Calculated properties

Task: estimate the PBEsol result for a neutral Fe-on-Ge antisite (site 2 of 3) in ZrFe6Ge6 in P6/mmm (39-atom cell) (remark: not the ground state).
Answer: avg. 1NN radial relaxation around the defect (+ outward, − inward) 0.037 Å and maximum atomic displacement in the host lattice 0.109 Å

Q: What does r²SCAN give for PdAuSn8 in P2/c?
A: The formation energy per atom is -0.06 eV per atom.